DFT results

compound	space group	case	method	remark	result
Ag₂CaSe₂	P-3m1	-	r2SCAN+SOC	-	hole effective mass mh* harmonically averaged over directions 0.305 m₀
NbAlO₄	Cmmm	-	PBEsol	-	hole effective mass mh* harmonically averaged over directions 1.650 m₀; Hill-averaged shear modulus GH 118.7 GPa; aggregate Young's modulus Y (VRH) 301.9 GPa; VRH Poisson's ratio 0.272; longitudinal acoustic velocity (polycrystalline average) 8.762 km/s
NaK₂Br₃	Immm	-	r2SCAN	-	hole effective mass mh* harmonically averaged over directions 1.428 m₀; maximum zone-centre vibrational frequency of the computational cell 143.3 cm^-1
Al₂Ga₂N₃P	Cmm2	-	mBEEF	doubtful	hole effective mass mh* harmonically averaged over directions 0.404 m₀
Mg₃BN₃	P4/mmm	started as P4/mmm	TASK	doubtful	hole effective mass mh* harmonically averaged over directions 1.013 m₀
SrSbBiO₆	P312	-	optPBE-vdW	-	hole effective mass mh* harmonically averaged over directions 3.796 m₀; Hill-averaged shear modulus GH 39.61 GPa; aggregate Young's modulus Y (VRH) 102.4 GPa; elastic stiffness c11 182.9 GPa; elastic stiffness c12 90.25 GPa
W₄S₆TeSe	Cm	-	r2SCAN+D3(BJ)	-	hole effective mass mh* harmonically averaged over directions 0.777 m₀; maximum zone-centre vibrational frequency of the computational cell 423.5 cm^-1; enthalpy of mixing ΔH_mix from the Pm end members W₂S₃Se and W₂S₃Te 0.958 meV atom⁻¹
CdSr₂H₆	Fm-3m	-	LDA	-	hole effective mass mh* harmonically averaged over directions 0.206 m₀; Hill-averaged shear modulus GH 33.59 GPa; aggregate Young's modulus Y (VRH) 81.97 GPa; elastic stiffness c11 89.36 GPa; elastic stiffness c12 28.53 GPa
ThLi₂GeSe₄	P2/m	-	r2SCAN	-	hole effective mass mh* harmonically averaged over directions 0.344 m₀
InScY₂N₄	Pmm2	-	r2SCAN	-	hole effective mass mh* harmonically averaged over directions 0.418 m₀
PbSrTl₂Br₆	R3	-	r2SCAN	doubtful	hole effective mass mh* harmonically averaged over directions 1.517 m₀
ZnBeSi₂Sb₂P₂	C2	-	AK13	-	hole effective mass mh* harmonically averaged over directions 0.251 m₀
Hg₃MgS₄	P-43m	-	r2SCAN	-	hole effective mass mh* harmonically averaged over directions 0.267 m₀
AlLu₂ScO₆	C2/m	-	SG4	-	hole effective mass mh* harmonically averaged over directions 1.198 m₀
HfPbSe₃	P-1	-	r2SCAN	-	hole effective mass mh* harmonically averaged over directions 0.589 m₀
K₂RbLiOI₂	I4mm	-	r2SCAN	doubtful	hole effective mass mh* harmonically averaged over directions 1.818 m₀